First-principles data

According to LDA, a (001)-oriented Tl₂CdGeSe₄ surface (space group I4̄2m) (16.7 Å thick film) (remark: doubtful: it includes the strain energy of another functional's geometry) has a surface energy of 0.8 J/m2.

At the optB88-vdW level, a (112̄0)-oriented In₃Al₂N₂P₃ surface (space group R3m) (3.8 Å thick film) shows an ionization energy of 5.7 eV.

At the r²SCAN+D3(BJ)-ATM level, a sheet of Zr2TaSe5Te (space group Cm) (2 layers) (remark: doubtful) shows a work function of 5.0 eV.

According to HSE06, Mn₃P (space group Cmcm) (remark: not the ground state) has a density of states within about 0.2 eV of the Fermi level of 0.466 states/eV per atom, a spin polarisation near the Fermi level of -38.38 % and a largest spin moment on one atom of 3.920 μB.

According to r2SCAN, Ti₇Cr₆ (space group R3̄m) has a volume of 14 Å³/atom.

According to optB86b-vdW, a two-dimensional crystal of AgSeO₃ (space group P2₁/m) (2-layer) has a work function of 6.0 eV.

According to PBEsol, the (11-20) surface of CaAg2Se2 (space group P-3m1) (6.4 Å film) has an ionization energy of 4.7 eV.

At the HSE12s level, P replacing O (P_{O}) (site 3 of 8) in NbTi₃O₈ (space group Cm) (1-in-24 replacement) shows a density of states within about 0.4 eV of the Fermi level of 0.249 states/eV per atom.

According to rMS-RPBEl, W substituting for Ag in B11 TiAg (space group P4/nmm) (1 in 16) has a density of states within about 0.4 eV of the Fermi level of 0.622 states/eV per atom.

At the r2SCAN level, Sc2ZrCoCu2Al3 (space group Amm2) shows a lattice constant a of 3.998 Å, a lattice constant b of 11.35 Å, a lattice constant c of 6.456 Å, a density of 5.080 g/cm³, a mean distance to the nearest neighbour of 2.561 Å and a shortest distance between two atoms of 2.515 Å.

According to r2SCAN, In replacing Ag (In_{Ag}) in Y₂CrAgC (space group P4/mmm) (1-in-6 replacement) has a density of states within about 0.4 eV of the Fermi level of 0.375 states/eV per atom, a spin polarisation near the Fermi level of -3.01 %, a net spin moment of the cell of 15.42 μB and a largest spin moment on one atom of 2.608 μB.

At the HSE06 level, the (001) surface of MnCoGe (space group Pnma) (10.5 Å film) shows a calculated band gap of 0.0 eV.

At the HSE06 level, Sn replacing Ru (Sn_{Ru}) in Ru₄Cu₃O₁₂ (space group Im3̄) (12.5% Sn substitution) shows a density of states within about 0.4 eV of the Fermi level of 0.151 states/eV per atom.

According to HSEsol+SOC, a (001)-oriented Au₂Cu surface (space group I4/mmm) (5.7 Å thick film) has a density of states within about 0.2 eV of the Fermi level of 0.243 states/eV per atom.

At the WC level, Zn replacing Al (Zn_{Al}) (site 1 of 2) in RbAlS₂ (space group C2) (12.5% Zn substitution) shows a net spin moment of the cell of 0.985 μB and a largest spin moment on one atom of 0.150 μB.

At the r²SCAN+rVV10 level, MnS₂O₆F₂ (space group P3̄) (remark: doubtful) shows a hole mass (harmonic mean over directions) of 5.689 m_e.

At the HSE06 level, Hf4Cu4Sn2Si2AsP3 (space group Fmm2) (remark: doubtful: it includes the strain energy of another functional's geometry) shows an energy of mixing from Hf2Cu2SnSiAs2 and Hf2Cu2SnSiP2 in the P-4m2 structure of 3.169 meV/atom.

At the HSE06 level, a (001)-oriented PdNiSn₄ surface (space group P2₁/c) (10.2 Å thick film) shows a calculated band gap of 0.0 eV.

According to PBEsol, ZrAu₂Al (space group Fm3̄m) has a volume of 18 Å³/atom.

At the r²SCAN+SOC level, Mo₂ReSe₆ (space group Cm) shows a density of states within about 0.2 eV of the Fermi level of 0.447 states/eV per atom.

At the PBEsol level, Sr replacing Rb (Sr_{Rb}) (8-fold site) in Rb₂HgGeSe₄ (space group I4̄) (1-in-8 replacement) shows a substitution energy of -0.6 eV.

According to BLYP, Si substituting for Ga (5-fold site) in Sr2MgGa3Al4 (space group C222) (1 in 9) has a density of states within about 0.4 eV of the Fermi level of 0.288 states/eV per atom.

According to vdW-DF-cx, a neutral Ba-site vacancy (V_{Ba}) (site 3 of 3) in KBa₃Nb₄O₁₂ (space group P4/mmm) (calculated in a cell of 40 atoms) has a density of states within about 0.4 eV of the Fermi level of 0.186 states/eV per atom.

At the r2SCAN level, a neutral Rb-site vacancy (V_{Rb}) in RbAgF₂ (space group R3̄m) (calculated in a cell of 28 atoms) shows a mean outward shift of the defect site's first shell of neighbours of 0.943 Å and a largest shift of a host atom of 1.040 Å.